Calculated properties

Task: estimate the r2SCAN ΔSCF result for a metal with a share of the trapped electrons at an O vacancy (charge 0) in a-InGaZnO (In:Ga:Zn = 4:2:3) (remark: not checked against measurements; a learned potential made the glass; some sites may ionize in a larger cell).
Answer: Ga 2p BE shift vs. the defect-free film's Ga mean (average of 11 Ga sites) -0.35 eV, lowest shift in Ga 2p core-electron binding energy (ΔCEBE) among 11 gallium sites, measured from the gallium mean in the defect-free film -0.73 eV, maximum ΔE$_B$(Ga 2p) over 11 Ga-occupied sites, referenced to the mean for Ga in the defect-free film -0.05 eV and 1σ spread of the Ga 2p core-level binding-energy shift over 11 sites where that atom is Ga 0.22 eV